Simulation summary

compound & method & Ti-H bond length within the adsorbate [Å] & longest Ti-Cl bond length within the adsorbate [Å] \\
\hline
Ti(CH3)CpCl2 adsorbed on Al-terminated Al3Ti(110) & rev-vdW-DF2 & 2.15 & 2.45 \\